{"formula": "BeKSb", "sg": "P6̄m2", "xc": "PET-MAD-S 1.6+D3(BJ) (machine-learned potential)", "Voigt–Reuss–Hill shear modulus [GPa]": 25.86, "Young's modulus (Voigt–Reuss–Hill average) [GPa]": 61.89, "elastic constant C11 [GPa]": 99.68, "elastic constant C12 [GPa]": 23.69, "elastic constant C13 [GPa]": 8.06, "elastic constant C33 [GPa]": 49.63}
{"formula": "AuIrSc₄", "sg": "P4/mmm", "xc": "PET-OMat-S (machine-learned potential)", "Voigt–Reuss–Hill shear modulus [GPa]": 33.34, "Young's modulus (Voigt–Reuss–Hill average) [GPa]": 87.73, "elastic constant C11 [GPa]": 132.4, "elastic constant C12 [GPa]": 59.72, "elastic constant C13 [GPa]": 67.68, "elastic constant C33 [GPa]": 80.93}
{"formula": "Hf₃N₄V", "sg": "Pmmm", "xc": "MACE-MPA-0 (machine-learned potential)", "Voigt–Reuss–Hill shear modulus [GPa]": 121.1, "Young's modulus (Voigt–Reuss–Hill average) [GPa]": 314.3, "polycrystalline Poisson's ratio ν (Hill average)": 0.297, "speed of sound (longitudinal, polycrystalline) [km/s]": 5.919, "shear sound speed (polycrystalline) [km/s]": 3.180, "elastic Debye temperature θD [K]": 473.4}
{"formula": "Al₃GaP₃Sb", "sg": "Pmm2", "xc": "GFN1-xTB (tight binding)", "Voigt–Reuss–Hill shear modulus [GPa]": 25.20, "Young's modulus (Voigt–Reuss–Hill average) [GPa]": 67.66, "polycrystalline Poisson's ratio ν (Hill average)": 0.342, "Vickers hardness HV from an empirical formula [GPa]": 3.805, "speed of sound (longitudinal, polycrystalline) [km/s]": 5.587, "shear sound speed (polycrystalline) [km/s]": 2.735}
{"formula": "Co₂Ni₅Pt", "sg": "I4/mmm", "xc": "EAM (force field)", "Voigt–Reuss–Hill shear modulus [GPa]": 73.83, "Young's modulus (Voigt–Reuss–Hill average) [GPa]": 196.7, "frequency of the highest optical mode at Γ in the computed cell [cm^-1]": 308.1, "ΔH_mix relative to Ni₃Co (Pm3̄m) and Pt₃Co (Pm3̄m) [meV/atom]": -40.97, "polycrystalline Poisson's ratio ν (Hill average)": 0.332, "speed of sound (longitudinal, polycrystalline) [km/s]": 5.109}
{"formula": "CdMgSTe₃Zn₂", "sg": "Pm", "xc": "PET-MAD-S 1.6+D3(BJ) (machine-learned potential)", "Voigt–Reuss–Hill shear modulus [GPa]": 18.12, "Young's modulus (Voigt–Reuss–Hill average) [GPa]": 48.23, "frequency of the highest optical mode at Γ in the computed cell [cm^-1]": 337.8, "ΔH_mix relative to MgZn₃STe₃ (Pm) and MgCd₃STe₃ (Pm) [meV/atom]": -17.18, "polycrystalline Poisson's ratio ν (Hill average)": 0.331, "speed of sound (longitudinal, polycrystalline) [km/s]": 3.780}
{"formula": "IrMgZn", "sg": "Amm2", "xc": "PET-MAD-S 1.6 (machine-learned potential)", "Voigt–Reuss–Hill shear modulus [GPa]": 60.11, "Young's modulus (Voigt–Reuss–Hill average) [GPa]": 155.6, "polycrystalline Poisson's ratio ν (Hill average)": 0.294, "speed of sound (longitudinal, polycrystalline) [km/s]": 4.392, "shear sound speed (polycrystalline) [km/s]": 2.371, "elastic Debye temperature θD [K]": 322.4}
{"formula": "Au₃CaSi", "sg": "I4mm", "xc": "PET-OMat-S (machine-learned potential)", "Voigt–Reuss–Hill shear modulus [GPa]": 11.81, "Young's modulus (Voigt–Reuss–Hill average) [GPa]": 33.82, "elastic constant C11 [GPa]": 103.4, "elastic constant C12 [GPa]": 58.63, "elastic constant C13 [GPa]": 86.37, "elastic constant C33 [GPa]": 106.1}